Calculated properties

Crystal  Symmetry  Theory  net spin moment [μB/atom]
BaThAt₆  P2₁  r²SCAN  0.00